[r2SCAN on r2SCAN+rVV10 geometries] bare Pt(111), surface Pt atom (bonded to H and 9 Pt; level with the adsorbate-free surface's top heavy atom; one of 5 alike) beside reacted AsH3 (split into As (on Pt) and 3 × H (on Pt)), coverage 0.94 per nm² (remark: other products may be lower): Bader charge on Pt in the ground state = -0.03 e, atoms-in-molecules (AIM) charge on Pt with the core vacancy present and its charge counted = 0.03 e, peak-to-peak variation of the initial-state platinum 4f7/2 shift among like atoms = 0.10 eV
[r2SCAN] an extra Pt atom in amorphous W4N, relaxed from the largest voids, mean over sites (remark: a learned potential made the glass): Bader charge of Pt at its equilibrium site = -1.32 e, atoms-in-molecules (AIM) volume of Pt at its stable site = 19.0 Å3, local moment on the Pt atom at its resting site = 0 μB, minimum interatomic distance to Pt at its resting site = 2.53 Å
[r2SCAN] TiSi2 (Cmcm), Pt_i migration, cell edges ordered a < c < b: platinum Bader net charge in the minimum-energy state = -3.29 e, μ(Pt) in the lowest-energy state = 0 μB, relaxation volume in the lowest-energy state = 27.5 Å3, closest Pt-Si contact in the lowest-energy structure = 2.25 Å, closest Pt-Ti contact in the lowest-energy structure = 2.79 Å
[r2SCAN on r2SCAN+rVV10 geometries] amorphous Al2O3 surface at a coverage of 7.2 OH per nm², Pt atom (in a molecule with no bond to the surface; bonded to 8 C) of intact adsorbed Pt(MeCp)Me3, adsorbate coverage of 0.90 per nm² (remark: one small patch, and a learned potential made the glass; the surface is metastable, as it has a lower form): Bader charge on Pt in the ground state = 0.49 e, atoms-in-molecules (AIM) charge on Pt with the core vacancy present and its charge counted = 0.46 e, number of electrons gained by the adsorbate on core-hole formation from Bader analysis, which overestimates the charge transfer = 0.06